Calculated properties

Formula  Symmetry  Method  Enthalpy of formation [eV per atom]
TaO  Pm$\bar{3}$m  PBEsol  -2.1